formula & space group & system & functional & work function [eV] \\
\hline
tetragonal W2B (tungsten boride) & I4/mcm & (101) slab, film 3.6 angstroms in thickness & AM05 & 3.63 \\
rhombohedral intermetallic CoNi2Cu (11-20) surface & R-3m & film 7.4 angstroms in thickness & HSE & 4.07 \\